Simulation summary

| compound | space group | case | theory | E_form [eV atom⁻¹] | measured |
|---|---|---|---|---|---|
| Pb2Sb2Te5 | P-3m1 | - | r²SCAN+rVV10 | -0.28 | - |
| Hg₇Zn₂₄SiSe₃₂ | No. 8 | - | HSEsol | -0.69 | - |
| SrBiSe2F | P4/nmm | - | HSE06+D3 | -1.92 | - |
| Cr₃MnAl₂ | No. 99 | - | r2SCAN meta-GGA | -0.15 | - |
| InIrO₄ | No. 65 | - | DFT (PBEsol) | -1.08 | - |
| GaPb₄ | No. 87 | - | r2SCAN meta-GGA | 0.08 | - |
| V₃AlH₃ | No. 223 | - | r2SCAN meta-GGA | -0.30 | - |
| InAs | - | - | r2SCAN meta-GGA | -0.39 | formation enthalpy = -57.7 kJ/mol (zincblende, 300 K) |
| Zn₁₆W₇MoO₃₂ | No. 5 | - | r²SCAN+U | -1.69 | - |
| PtGeSb | No. 61 | - | r2SCAN meta-GGA | -0.47 | - |
| ordered Mg₀.₇₅Hg₀.₂₅O | No. 221 | - | r2SCAN meta-GGA | -2.06 | - |
| BaAuSn₃ | No. 107 | - | r2SCAN meta-GGA | -0.56 | - |
| Cu₃Au₄ | No. 139 | - | r2SCAN meta-GGA | -0.05 | - |
| ScZr₂N₂ | No. 166 | - | r2SCAN meta-GGA | -1.65 | - |
| La₁₇TmBi₆O₃₆ | No. 1 | - | r²SCANh | -3.07 | - |
| Ba₄Ga₂O₇ | No. 14 | - | r2SCAN meta-GGA | -2.66 | - |
| ScZr3C2ON | Pm | - | r2SCAN meta-GGA | -1.79 | - |
| Mg₅Cd₂In₅ | No. 12 | - | r2SCAN meta-GGA | -0.08 | - |
| Mn2Fe4GeSi | R-3m | - | r2SCAN meta-GGA | -0.08 | - |
| AuRuTe₄ | No. 10 | ISPIN = 1 | r2SCAN meta-GGA | -0.18 | - |
| BaTi(PO₄)₂ | No. 12 | - | r2SCAN meta-GGA | -2.97 | - |
| MgHg₂ZnSe₄ | No. 82 | - | r²SCAN+rVV10 | -0.67 | - |
| MgInGaTe4 | I-4 | - | r²SCAN+rVV10 | -0.59 | - |
| Ti2BeSi2 | C2/m | - | r2SCAN meta-GGA | -0.65 | - |